First-principles data

triclinic CeCl6F2 in P-1 was studied in HSE06, where its computed E<sub>g</sub> equals 1.68 eV. Within HSE06, CsKCa<sub>2</sub>Bi<sub>2</sub> intermetallic in P4mm is found to have a computed E<sub>g</sub> of 1.50 eV. La<sub>3</sub>SiN<sub>3</sub>Se<sub>2</sub> in R-3 was studied in r2SCAN, where its computed E<sub>g</sub> equals 2.53 eV. Within HSE06, C<sub>10</sub>H<sub>14</sub>N<sub>8</sub>NiO<sub>2</sub> in C2/m is found to have a computed E<sub>g</sub> of 4.87 eV. Within HSE06, the gadolinium aluminum chloride GdAlCl<sub>6</sub> in C2 is found to have a computed E<sub>g</sub> of 5.58 eV. LaCeSe<sub>2</sub>S in Cmcm was studied in r²SCAN+rVV10, where its computed E<sub>g</sub> equals 0.00 eV. SmCoGa<sub>5</sub> intermetallic in P4/mmm was studied in r2SCAN (remark: 4f levels left out), where its computed E<sub>g</sub> equals 0.00 eV. orthorhombic Ce2CoZrS5 in Cmc21 was studied in HSE06, where its computed E<sub>g</sub> equals 0.00 eV. the strontium yttrium aluminum selenide SrYAlSe<sub>4</sub> in P2<sub>1</sub>/m was studied in HSE06, where its computed E<sub>g</sub> equals 2.04 eV. La3MgSn12 in P4/mmm was studied in r2SCAN, where its computed E<sub>g</sub> equals 0.00 eV. Within r²SCAN+rVV10, SrLaSbTe in R3m is found to have a computed E<sub>g</sub> of 0.75 eV. Within HSE06, BaZnPF in P4/nmm is found to have a computed E<sub>g</sub> of 1.22 eV. Within HSE06, the sodium lithium rhodium oxide NaLi<sub>2</sub>Rh<sub>3</sub>O<sub>6</sub> in C2/m is found to have a computed E<sub>g</sub> of 3.21 eV. the tantalum copper sulfide Ta<sub>5</sub>CuS in F-43m was studied in r2SCAN, where its computed E<sub>g</sub> equals 0.00 eV. NaPaBr4 in C2/m was studied in HSE06, where its computed E<sub>g</sub> equals 1.10 eV. Within HSE06, tetragonal RbK2AsO4 in I-42m is found to have a computed E<sub>g</sub> of 5.16 eV.